Computed values

## LuO7ScSi2 in C2, monoclinic, biaxially strained by -0.8% in the (010) plane
DFT (PBEsol) results
theoretical lowest direct band-gap energy E_dir: 4.842 eV

## HfO6TiZr in P3m1, trigonal
PBE0 results
theoretical lowest direct band-gap energy E_dir: 4.203 eV

## CsLuO6Ti2 in Amm2, orthorhombic, at a pressure of 4.5 GPa
HSE06 hybrid DFT results
theoretical lowest direct band-gap energy E_dir: 4.334 eV

## indium gallium zinc oxide (InGaZnO4) in R3m, rhombohedral
mBJ results
theoretical lowest direct band-gap energy E_dir: 2.736 eV
experimental value: InGaZnO4 (R-3m): band gap = 3.5 eV (single crystal)